Computed values

A neutral vacant As site (Va_As) (site 2 of 3) in trigonal Al3 As3 In1 P1 (space group P3m1) (32 atoms/cell) was studied in r²SCAN, where its average nearest-neighbor outward relaxation at the defect site equals -0.160 angstrom and its maximum host-atom displacement equals 0.402 angstrom.

A neutral vacant Ga site (Va_Ga) (site 3 of 6) in monoclinic As2 Ga6 P3 Sb1 (space group Pm) (24 atoms/cell) was studied in r²SCAN, where its average nearest-neighbor outward relaxation at the defect site equals -0.353 angstrom and its maximum host-atom displacement equals 0.863 angstrom.

Within r²SCAN, a neutral vacant Pd site (Va_Pd) (next to 9 Pd and 3 Zn) in hexagonal Pd-Zn compound Pd5Zn (space group P-62m) (36 atoms/cell) is found to have an average nearest-neighbor outward relaxation at the defect site of -0.041 angstrom and a maximum host-atom displacement of 0.122 angstrom.

Within r²SCAN, a neutral Zn-on-Cd antisite (Zn_Cd) (site 1 of 6) in rhombohedral Cd6 S2 Se5 Zn1 (space group R3m) (42 atoms/cell) is found to have an average nearest-neighbor outward relaxation at the defect site of -0.161 angstrom and a maximum host-atom displacement of 0.197 angstrom.

Within r²SCAN, a neutral vacant Na site (Va_Na) (site 3 of 4) in monoclinic Na5InS4 (sodium indium sulfide) (space group P21/m) (40 atoms/cell) is found to have an average nearest-neighbor outward relaxation at the defect site of 0.156 angstrom and a maximum host-atom displacement of 0.486 angstrom.

Within r²SCAN, a neutral vacant Pd site (Va_Pd) (next to 8 Pd and 4 Zn) in tetragonal Ta-Pd-Zn compound TaPd6Zn (space group P4/mmm) (32 atoms/cell) is found to have an average nearest-neighbor outward relaxation at the defect site of -0.015 angstrom and a maximum host-atom displacement of 0.033 angstrom.

A neutral Rb vacancy in RbCrI3 (space group P-1) (30-atom cell) was studied in PBEsol, where its average nearest-neighbor outward relaxation at the defect site equals 0.046 angstrom and its maximum host-atom displacement equals 0.099 angstrom.

Within r²SCAN, a neutral Ga-on-Al antisite (Ga_Al) (site 4 of 4) in triclinic Al4 As1 Ga4 Sb7 (space group P1) (32 atoms/cell) is found to have an average nearest-neighbor outward relaxation at the defect site of -0.006 angstrom and a maximum host-atom displacement of 0.010 angstrom.

A neutral vacant Ni site (Va_Ni) (site 5 of 5) in tetragonal Cr-Ni-Cu compound CrNi14Cu (space group P4/mmm) (32 atoms/cell) was studied in r²SCAN, where its average nearest-neighbor outward relaxation at the defect site equals -0.024 angstrom and its maximum host-atom displacement equals 0.123 angstrom.

A neutral Se vacancy in Ba2Ag2SeTeF2 (space group P4mm) (32-atom cell) was studied in r²SCAN, where its average nearest-neighbor outward relaxation at the defect site equals -0.295 angstrom and its maximum host-atom displacement equals 0.300 angstrom.

A neutral Ga-on-P antisite (Ga_P) (site 2 of 5) in monoclinic As1 Ga6 In2 P7 (space group Cm) (32 atoms/cell) was studied in r²SCAN, where its average nearest-neighbor outward relaxation at the defect site equals 0.073 angstrom and its maximum host-atom displacement equals 0.094 angstrom.

Within r²SCAN, a neutral Si-on-Al antisite in SrAlSiN3 (space group P21) (48-atom cell) is found to have an average nearest-neighbor outward relaxation at the defect site of -0.104 angstrom and a maximum host-atom displacement of 0.149 angstrom.

A neutral vacant Pb site (Va_Pb) (site 2 of 2) in triclinic MgPb3Sn2Te6 (magnesium lead tin telluride) (space group P-1) (36 atoms/cell) was studied in r²SCAN, where its average nearest-neighbor outward relaxation at the defect site equals 0.048 angstrom and its maximum host-atom displacement equals 0.175 angstrom.

A neutral Sn-on-Cd antisite in Pb2CdSnSe4 (space group P2/m) (32-atom cell) was studied in r²SCAN, where its average nearest-neighbor outward relaxation at the defect site equals 0.091 angstrom and its maximum host-atom displacement equals 0.101 angstrom.

A neutral vacant Se site (Va_Se) in monoclinic S3 Se1 Sn1 Zr1 (space group Cm) (36 atoms/cell) was studied in r2SCAN+D3(BJ), where its average nearest-neighbor outward relaxation at the defect site equals 0.280 angstrom and its maximum host-atom displacement equals 0.299 angstrom.

Within r²SCAN, a neutral In-on-Al antisite (In_Al) (site 2 of 4) in monoclinic Al2 In2 N3 P1 (space group Pm) (32 atoms/cell) is found to have an average nearest-neighbor outward relaxation at the defect site of 0.199 angstrom and a maximum host-atom displacement of 0.215 angstrom.

Within r²SCAN, a neutral vacant Y site (Va_Y) (14-fold site) in tetragonal Y-Ag-In compound Y5Ag2In (space group I4/mcm) (32 atoms/cell) is found to have an average nearest-neighbor outward relaxation at the defect site of -0.028 angstrom and a maximum host-atom displacement of 0.143 angstrom.

Within r²SCAN, a neutral Ge-on-Co antisite (Ge_Co) in orthorhombic La5Co2Ge (lanthanum cobalt germanide) (space group Fmmm) (32 atoms/cell) is found to have an average nearest-neighbor outward relaxation at the defect site of 0.122 angstrom and a maximum host-atom displacement of 0.694 angstrom.

A neutral vacant Ni site (Va_Ni) in rhombohedral Fe-Ni compound Fe3Ni (space group R-3m) (32 atoms/cell) was studied in r²SCAN, where its average nearest-neighbor outward relaxation at the defect site equals -0.067 angstrom and its maximum host-atom displacement equals 0.077 angstrom.

A neutral vacant Pd site (Va_Pd) in orthorhombic Pd-Au compound PdAu (space group Pmma) (32 atoms/cell) was studied in r²SCAN, where its average nearest-neighbor outward relaxation at the defect site equals -0.036 angstrom and its maximum host-atom displacement equals 0.077 angstrom.

Within r²SCAN, a neutral Ca-on-Sr antisite (Ca_Sr) in orthorhombic Sr-Ca-Ir compound SrCa2Ir (space group Cmcm) (24 atoms/cell) is found to have an average nearest-neighbor outward relaxation at the defect site of 0.000 angstrom and a maximum host-atom displacement of 0.118 angstrom.

Within r²SCAN, a neutral vacant Zr site (Va_Zr) (site 3 of 4) in orthorhombic HfZr5N3 (hafnium zirconium nitride) (space group Cmmm) (36 atoms/cell) is found to have an average nearest-neighbor outward relaxation at the defect site of 0.033 angstrom and a maximum host-atom displacement of 0.106 angstrom.

A neutral Mg-on-In antisite (Mg_In) (8-fold site) in orthorhombic Mg-Rh-In compound Mg2RhIn3 (space group Pmma) (24 atoms/cell) was studied in r²SCAN, where its average nearest-neighbor outward relaxation at the defect site equals 0.036 angstrom and its maximum host-atom displacement equals 0.153 angstrom.

Within r²SCAN, a neutral Co-on-Ni antisite (Co_Ni) in tetragonal ScCo2NiC (scandium cobalt nickel carbide) (space group P4/mmm) (30 atoms/cell) is found to have an average nearest-neighbor outward relaxation at the defect site of -0.002 angstrom and a maximum host-atom displacement of 0.021 angstrom.

Within PBEsol, a neutral vacant Ir site (Va_Ir) in cubic Sc-Ti-Ir-Co compound ScTiIrCo (space group F-43m) (32 atoms/cell) is found to have an average nearest-neighbor outward relaxation at the defect site of -0.083 angstrom and a maximum host-atom displacement of 0.201 angstrom.

A neutral Po-on-Mg antisite (Po_Mg) in tetragonal In2 Mg1 Po4 (space group I-4) (35 atoms/cell) was studied in r²SCAN, where its average nearest-neighbor outward relaxation at the defect site equals 0.279 angstrom and its maximum host-atom displacement equals 0.292 angstrom.

Within r²SCAN, a neutral vacant Sn site (Va_Sn) in tetragonal La6SnSb (lanthanum tin antimonide) (space group P4/mmm) (32 atoms/cell) is found to have an average nearest-neighbor outward relaxation at the defect site of 0.097 angstrom and a maximum host-atom displacement of 0.103 angstrom.

A neutral vacant Sc site (Va_Sc) in tetragonal Sc-Pt-Ag compound ScPt2Ag (space group I4/mmm) (32 atoms/cell) was studied in r²SCAN, where its average nearest-neighbor outward relaxation at the defect site equals -0.043 angstrom and its maximum host-atom displacement equals 0.129 angstrom.

Within r²SCAN, a neutral Cu-on-In antisite (site 1 of 3) in Pd6CuIn5 (space group C2/m) (24-atom cell) is found to have an average nearest-neighbor outward relaxation at the defect site of -0.058 angstrom and a maximum host-atom displacement of 0.076 angstrom.

A neutral N vacancy (site 1 of 3) in Hf6CN5 (space group R-3) (48-atom cell) was studied in r²SCAN, where its average nearest-neighbor outward relaxation at the defect site equals 0.045 angstrom and its maximum host-atom displacement equals 0.097 angstrom.

A neutral vacant O site (Va_O) (next to 2 Fe) in tetragonal Ba1 Cu4 Fe1 La4 O13 (space group P4/m) (46 atoms/cell) was studied in r²SCAN, where its average nearest-neighbor outward relaxation at the defect site equals -0.046 angstrom and its maximum host-atom displacement equals 0.223 angstrom.

A neutral In-on-Rh antisite in RhIn6 (space group P4/mmm) (28-atom cell) was studied in r²SCAN, where its average nearest-neighbor outward relaxation at the defect site equals 0.195 angstrom and its maximum host-atom displacement equals 0.197 angstrom.